Q: What does HISS give for SiH<sub>3</sub>BrClF in Pnma?
A: The computed minimum direct band gap is 4.493 eV.

Q: What does DD-r2SCANH give for C6H7N3OS in P21/c (at 1 GPa)?
A: The computed minimum direct band gap is 4.526 eV.

Q: What does DD-r2SCANH give for FeN3O3Br in P63mc (at 3 GPa)?
A: The computed minimum direct band gap is 3.467 eV.

Task: estimate the HSE06 result for AlGaS<sub>2</sub>Te in Pmm2.
Answer: computed minimum direct band gap 3.321 eV and orientationally averaged effective hole mass (harmonic average) 2.015 m₀